Computed values

crystal  symmetry  functional  calculated band-gap energy [eV]
RuAl3  P42/mnm  r²SCAN+rVV10  0.22